tetragonal YPt4Zn8 (space group I4/mmm, no. 139); r²SCAN; average Y Bader charge: 1.79 e; average Pt Bader charge: -1.06 e; average Zn Bader charge: 0.31 e
La3Ni8Al (space group R3m); r²SCAN; average La Bader charge: 1.15 e; average Ni Bader charge: -0.51 e; average Al Bader charge: 0.67 e
tetragonal ScNiSb2 (space group P4/nmm, no. 129); r²SCAN; average Sc Bader charge: 1.56 e; average Ni Bader charge: -0.43 e; average Sb Bader charge: -0.57 e
tetragonal Rb2MgGeTe4 (space group I-42m, no. 121); r²SCAN+rVV10; average Rb Bader charge: 0.78 e; average Mg Bader charge: 1.60 e; average Ge Bader charge: 0.46 e; average Te Bader charge: -0.90 e
CuGeIrS4 (space group Imma); r²SCAN; average Cu Bader charge: 0.57 e; average Ge Bader charge: 1.35 e; average Ir Bader charge: 0.64 e; average S Bader charge: -0.64 e
tetragonal Ba2NiPt3Sn4 (space group P-4m2, no. 115); r²SCAN; average Ba Bader charge: 1.30 e; average Ni Bader charge: -0.34 e; average Pt Bader charge: -1.28 e; average Sn Bader charge: 0.39 e
orthorhombic IrOF2 (space group Pca21, no. 29); r²SCAN+rVV10; average Ir Bader charge: 1.96 e; average O Bader charge: -0.87 e; average F Bader charge: -0.55 e
orthorhombic CrMn6Co5 (space group Cmmm, no. 65); r²SCAN; average Cr Bader charge: 0.31 e; average Mn Bader charge: 0.38 e; average Co Bader charge: -0.52 e
monoclinic Na2CaUSe4 (space group P2/m, no. 10); r²SCAN+rVV10; average Na Bader charge: 0.86 e; average Ca Bader charge: 1.49 e; average U Bader charge: 1.99 e; average Se Bader charge: -1.30 e
orthorhombic V6MnAl (space group Amm2, no. 38); r²SCAN; average V Bader charge: 0.19 e; average Mn Bader charge: -0.91 e; average Al Bader charge: -0.24 e
tetragonal Ni4PdCu4 (space group I4/mmm, no. 139); r²SCAN; average Ni Bader charge: 0.01 e; average Pd Bader charge: -0.40 e; average Cu Bader charge: 0.09 e
V4As2N (space group Pbam); r²SCAN; average V Bader charge: 1.06 e; average As Bader charge: -1.23 e; average N Bader charge: -1.77 e
orthorhombic Ba8Mn8O23 (space group Amm2, no. 38); r²SCAN+U; average Ba Bader charge: 1.62 e; average Mn Bader charge: 1.87 e; average O Bader charge: -1.22 e
tetragonal BaCuBiSb (space group P4/nmm, no. 129); r²SCAN+rVV10; average Ba Bader charge: 1.25 e; average Cu Bader charge: -0.06 e; average Bi Bader charge: -0.47 e; average Sb Bader charge: -0.72 e
monoclinic RbHSO4 (space group P21/c, no. 14); r²SCAN; average Rb Bader charge: 0.92 e; average H Bader charge: 0.66 e; average S Bader charge: 4.04 e; average O Bader charge: -1.40 e
orthorhombic Ca4AlSn3 (space group Pmm2, no. 25); r²SCAN; average Ca Bader charge: 1.36 e; average Al Bader charge: -0.66 e; average Sn Bader charge: -1.59 e
rhombohedral Nb3WS8 (space group R3m, no. 160); r²SCAN+rVV10; average Nb Bader charge: 1.71 e; average W Bader charge: 1.50 e; average S Bader charge: -0.83 e
rhombohedral Ba(NH3)2Br2 (space group R-3m, no. 166); r²SCAN+rVV10; average Ba Bader charge: 1.60 e; average N Bader charge: -1.19 e; average H Bader charge: 0.39 e; average Br Bader charge: -0.78 e
MgPu2Br6 (space group C2/m); r²SCAN+rVV10; average Mg Bader charge: 1.72 e; average Pu Bader charge: 1.39 e; average Br Bader charge: -0.75 e
tetragonal Ca2Zn5Si3 (space group P-4m2, no. 115); r²SCAN; average Ca Bader charge: 1.40 e; average Zn Bader charge: -0.24 e; average Si Bader charge: -0.53 e
monoclinic C8H4N2S2 (space group P21/c, no. 14); r²SCAN+rVV10; average C Bader charge: 0.20 e; average H Bader charge: 0.12 e; average N Bader charge: -1.28 e; average S Bader charge: 0.23 e
orthorhombic ScZnGaAl (space group Pmmm, no. 47); r²SCAN; average Sc Bader charge: 1.37 e; average Zn Bader charge: -0.58 e; average Ga Bader charge: -0.92 e; average Al Bader charge: 0.12 e
tetragonal Cs2EuV4O12 (space group P4/mmm, no. 123); r²SCAN; average Cs Bader charge: 0.89 e; average Eu Bader charge: 1.94 e; average V Bader charge: 2.24 e; average O Bader charge: -1.06 e
tetragonal Ba5PbI4 (space group I4/m, no. 87); r²SCAN+rVV10; average Ba Bader charge: 1.22 e; average Pb Bader charge: -2.16 e; average I Bader charge: -0.99 e
tetragonal ScPt7Ge2 (space group I4/mmm, no. 139); r²SCAN; average Sc Bader charge: 1.74 e; average Pt Bader charge: -0.49 e; average Ge Bader charge: 0.84 e
trigonal LaMgIr2Ga2 (space group P-3m1, no. 164); r²SCAN; average La Bader charge: 1.63 e; average Mg Bader charge: 1.61 e; average Ir Bader charge: -1.77 e; average Ga Bader charge: 0.16 e
BaSrTcO4 (space group I4mm); r²SCAN; average Ba Bader charge: 1.53 e; average Sr Bader charge: 1.61 e; average Tc Bader charge: 2.06 e; average O Bader charge: -1.30 e
monoclinic K2AgCuCl6 (space group C2/m, no. 12); r²SCAN+U+rVV10; average K Bader charge: 0.88 e; average Ag Bader charge: 0.82 e; average Cu Bader charge: 0.96 e; average Cl Bader charge: -0.59 e
triclinic Zn3Fe4Mo6O24 (space group P-1, no. 2); r²SCAN+U; average Zn Bader charge: 1.42 e; average Fe Bader charge: 1.56 e; average Mo Bader charge: 2.69 e; average O Bader charge: -1.11 e
rhombohedral YNi2RuGa4 (space group R-3m, no. 166); r²SCAN; average Y Bader charge: 1.66 e; average Ni Bader charge: -0.45 e; average Ru Bader charge: -0.69 e; average Ga Bader charge: -0.02 e
tetragonal MgRuIr6 (space group P4/mmm, no. 123); r²SCAN; average Mg Bader charge: 1.64 e; average Ru Bader charge: 0.45 e; average Ir Bader charge: -0.35 e
tetragonal Ta2AuZn (space group P4mm, no. 99); r²SCAN; average Ta Bader charge: 0.40 e; average Au Bader charge: -0.77 e; average Zn Bader charge: -0.04 e